* SrB$_2$MnO$_6$ in R$\bar{3}$, No. 148, parallel spin configuration: DFT-r2SCAN maximum spin magnetic moment on a single atom 2.655 μ_B
* Mg2HgO3 in P2/m, on the lattice of Mg2CdO3: DFT-HSE06 theoretical E$_g$ 1.03 eV